DFT results

| formula | space group | functional | atomic volume [Å3/atom] |
|---|---|---|---|
| tetragonal Sc4FeZn3 | P4/mmm, tetragonal | MACE-MPA-0 (machine-learned potential) | 18 |